First-principles data

| compound | space group | functional | absorption cross section per unit volume of a small sphere in water from 400 to 700 nm [μm²/μm³] | absorption cross section per unit volume of a small sphere in water from 700 to 1350 nm [μm²/μm³] |
|---|---|---|---|---|
| P | Pmna | r2SCAN+rVV10 | 4.3 | 1.1 |
| Ge1 Zr2 | I4/mmm | DFT (r2SCAN) | 15 | 5.2 |
| Co1 Fe4 | C2/m | DFT (r2SCAN) | 15 | 5.4 |
| PrNiP | P63/mmc | DFT (r2SCAN) | 18 | 7.9 |
| Co2 Ta1 Ti1 | Fm-3m | DFT (r2SCAN) | 8.9 | 6.3 |
| Sc2RhGe2 | P4/mbm | DFT (r2SCAN) | 12 | 5.6 |
| Ca3 In3 Pt1 Sn2 | P-62m | DFT (r2SCAN) | 16 | 3.8 |
| Al9 Ir3 Mg2 | Cmcm | DFT (r2SCAN) | 16 | 5.7 |
| S3 Sc6 Se1 Si2 | C2/m | DFT (r2SCAN) | 20 | 9.6 |
| In3 La3 Zn2 | Immm | DFT (r2SCAN) | 16 | 4.5 |
| Au1 Cu2 Zn2 | C2/m | DFT (r2SCAN) | 22 | 1.3 |
| Cu2 Ga2 Hf1 Pd2 Zr1 | P-4m2 | DFT (r2SCAN) | 15 | 5.0 |
| Ca1 Pd1 Si1 Zn2 | Imm2 | DFT (r2SCAN) | 28 | 5.4 |
| Nb1 Ta1 Ti2 | P4/mmm | DFT (r2SCAN) | 16 | 4.6 |
| bcc quicksilver | - | DFT (r2SCAN) | 8.9 | 6.6 |
| Au4 Ca1 Sc3 | R-3m | DFT (r2SCAN) | 29 | 7.4 |
| CaYZnGa | F-43m | DFT (r2SCAN) | 13 | 8.9 |
| Mg1 Nb1 O6 Sr2 | Fm-3m | DFT (r2SCAN) | 0.51 | 15 |
| SrMgAl2Ge2 | P-3m1 | DFT (r2SCAN) | 11 | 5.1 |
| N2 P3 Th4 | C2/m | DFT (r2SCAN) | 7.2 | 4.0 |
| Zr3Cu2 | P4/mmm | DFT (r2SCAN) | 19 | 5.1 |
| SrNiGa4 | Cmcm | DFT (r2SCAN) | 15 | 3.4 |
| Tm3Cu4Ge4 | Immm | DFT (r2SCAN) | 11 | 5.3 |
| Ba2LaZn6 | P6/mmm | DFT (r2SCAN) | 34 | 4.8 |
| ScNi3Ga2 | P6/mmm | DFT (r2SCAN) | 19 | 5.2 |
| La1 Mg4 Zn2 | Cmmm | DFT (r2SCAN) | 16 | 4.5 |
| Ag8 Cu1 Ga2 | C2/m | DFT (r2SCAN) | 20 | 2.1 |
| Ba1 Sn3 Zn3 | R-3m | DFT (r2SCAN) | 9.9 | 3.9 |
| Ca3 Ni4 Sn2 | C2/m | DFT (r2SCAN) | 25 | 6.9 |
| TaTe2 (tantalum(IV) telluride) | C2/m | r2SCAN+rVV10 | 9.1 | 3.7 |
| Ga5 Pd3 Y2 | Ibam | DFT (r2SCAN) | 18 | 5.5 |
| Cu3 Ga8 Pd1 | Pm-3m | DFT (r2SCAN) | 9.8 | 2.6 |